crystal	case	method	remark	quadrupole coupling C_Q of ¹⁷O [MHz]
a-InGaZnO4 at a low density of 4.75 g/cm³	O atom (bonded to 1 In and 2 Ga; 2.78 Å from the defect) at interstitial H (charge -1; as a hydroxyl; nearest metals Zn at 2.3 Å, In at 2.6 Å, In at 2.7 Å, In at 2.8 Å and Ga at 2.9 Å)	HSE06 on r2SCAN geometries	such values missed their lab check; a learned potential made the glass; metals trap two of the electrons, and in HSE06 such forms are almost never as stable as charge +1; includes a lasting rearrangement of the glass	5.79